Simulation summary

compound; symmetry; method; remark; formation energy referenced to the C2/m phases of Sc₂Si₂O₇ and Sc₂Ge₂O₇ [meV per atom]
Sc₂SiGeO₇; Cm; r2SCAN meta-GGA; doubtful: the cell and its end members may not have kept one structure; 4.904